[transition-state theory on optB88-vdW//r2SCAN+rVV10] dried amorphous SiO2 with 1.4 × 10¹⁴ free OH/cm² and strained, exposed surface Si, reaction Ru(tmm)(CO)3 → Ru(tmm)(CO)2* + CO (Ru(tmm)(CO)3 = tricarbonyl(trimethylenemethane)ruthenium), at a gas pressure of 10 Pa, in a 1.45 nm² simulation cell (remark: r2SCAN+rVV10 missed its lab check on sticking probabilities; a lower path may exist; one patch of a glass that a learned potential made; the slab has a lower form; with estimated vibrations): common logarithm of the forward reaction rate coefficient (per second, from the adsorbed state) at 250 °C = -4.8